Computed values

compound & case & functional & remark & closest N(ads)–Ir(surf) contact [Å] & max. N-H bond length (adsorbate) [Å] \\
\hline
NH$_2$ adsorbed on O-precovered Ir(111) with 9.7 O atoms per nm² & 1.03 nm² surface supercell & rev-vdW-DF2 & the layer rearranges into a higher form than its reference, and a lower one may exist; the search may have missed a lower arrangement of the layer & 2.09 & 1.03 \\